elementary step cyclo[C(C(C)(CH₂))CCHC(CH₃)(O)CHCH]* -> cyclo[C(C(C)(CH₂))CCC(CH₃)(O)CHCH]* + H* on the Ru(101̄1) surface
functional: rev-vdW-DF2
remark: not checked against measurements
reaction energy for separately adsorbed reactants and products: -0.12 eV

conversion of surface-bound Me-amd and NH₃ into surface-bound HMe-amd and NH₂ on rhodium (111), HMe-amd: N,N'-dimethylacetamidine, Me-amd: N,N'-dimethylacetamidinate
functional: r2SCAN+rVV10//rev-vdW-DF2
remark: not checked against measurements; the slab's lower magnetic state isn't used
reaction energy for separately adsorbed reactants and products: 0.12 eV

pristine Cu(110), reaction BuSH → SH* + C4H9* (BuSH = butanethiol), slab cell with a surface area of 1.08 nm²
functional: rev-vdW-DF2//r2SCAN+rVV10
remark: not checked against measurements
reaction energy to the adsorbed products, relative to the separated reactants: -1.59 eV

the reaction Al(CH3)2* + IrF6* → Al(CH3)2F* + IrF5* on Al/Ir-terminated IrAl(110)
functional: r2SCAN+rVV10//rev-vdW-DF2
remark: this method puts whole depositions too far uphill; the surface itself rearranges
reaction energy for separately adsorbed reactants and products: -3.02 eV

otherwise clean Si(001)-(2×1) with a Ge top layer, reaction Si2H5* → SiH2* + SiH3* (decomposition of an adsorbed fragment; the group's SiH3 moves to a surface Ge atom that is three or more bonds from its site, and its Si atom bonds to a surface Ge atom that is two bonds from its site) at the two atoms of one dimer (Ge-Si2H5 and Ge-H), lateral cell area of 2.36 nm²
functional: r2SCAN+rVV10
remark: not checked against measurements; a state with two lone dangling bonds may have a lower, spin-polarized form
reaction energy: 0.11 eV

bare amorphous HfO2, etch step (*Br)2(*O)2HfBr2 → the surface without it + HfBr4(g) (HfBr4 leaving; once the site has reacted with 4 HBr), 1.19 nm² cell
functional: HSE06-D3(BJ)//r2SCAN+rVV10
remark: not checked against measurements; one patch of a glass that a learned potential made; other bonds change too
ΔE_rxn including desorption of the products: 2.72 eV
reaction energy of the product desorption step: 2.23 eV

COH(ads) → OH(ads) + C(ads) on mixed-terminated (Co/Si) CoSi(100)
functional: rev-vdW-DF2
remark: not checked against measurements; the surface itself rearranges
reaction energy for separately adsorbed reactants and products: -0.45 eV

the reaction cyclo[C(CH)CHCHCHCH]* → cyclo[C(C)CHCHCHCH]* + H* on Ir(111)
functional: RPBE//rev-vdW-DF2
remark: not checked against measurements
reaction energy for separately adsorbed reactants and products: 0.07 eV

surface dissociation step CH₃C(CH)CH* + * → CH₃C(C)CH* + H* on Al/Sc-terminated Al₃Sc(111)
functional: r2SCAN+rVV10//rev-vdW-DF2
remark: not checked against measurements
reaction energy for separately adsorbed reactants and products: 0.49 eV

a-Al₂O₃ slab with 7.2 surface OH per nm², reaction O-H* + MoO2Cl2 → O-MoO2Cl* + HCl at a full inhibitor layer of butyltrihydroxysilane (bound by Si(nBu)(OH)3 + OH* → SiC4H11O3* + H2O; 3.6 per nm²), less one molecule per cell,, slab cell with a surface area of 1.11 nm²
functional: rev-vdW-DF2//r2SCAN+rVV10
remark: not checked against measurements; one patch of a glass that a learned potential made; the slab has a lower form
reaction energy to the adsorbed products, relative to the separated reactants: -0.71 eV

elementary step Ti(cyclo[CCHCHCHCH])Cl₃* → TiCl₃* + cyclo[CCHCHCHCH]* over Al₃Ti(110) with Al termination
functional: rev-vdW-DF2
remark: this method puts whole depositions too far uphill
reaction energy for separately adsorbed reactants and products: 0.63 eV

SiClN(C(CH₃)(NCH(CH₃)₂))(CH(CH₃)₂)* → SiN(C(CH₃)(NCH(CH₃)₂))(CH(CH₃)₂)* + Cl* on the Ni/Si-terminated NiSi(111) surface
functional: rev-vdW-DF2
remark: not checked against measurements; the surface itself rearranges
reaction energy for separately adsorbed reactants and products: -0.84 eV

formation of MoI* and I* from MoI₂* on the Mo/N-terminated β-Mo₂N(001) slab
functional: r2SCAN+rVV10//rev-vdW-DF2
remark: this method puts whole depositions too far uphill; the program warned about an electronic state
reaction energy for separately adsorbed reactants and products: -0.05 eV

pristine Mo(110), reaction MoO2Cl2 → MoOCl2* + O* at a full inhibitor layer of N,N-dimethylaniline (bound by PhNMe2 → C8H10N* + ½ H2; 2.0 per nm²), slab cell with a surface area of 1.54 nm²
functional: r2SCAN+rVV10
remark: not checked against measurements
reaction energy to the adsorbed products, relative to the separated reactants: -2.67 eV

reaction Ti(CH3C(CH3)O)* → Ti* + CH3C(CH3)O* on Si-terminated C49-TiSi2(021) (axes a < c < b)
functional: optB88-vdW//rev-vdW-DF2
remark: this method puts whole depositions too far uphill; the surface itself rearranges
reaction energy for separately adsorbed reactants and products: 0.69 eV

C₂H₅* dissociation to CH₃* + CH₂* on Mo₅Si₃(110)-Si
functional: r2SCAN+rVV10//rev-vdW-DF2
remark: not checked against measurements
reaction energy for separately adsorbed reactants and products: -0.11 eV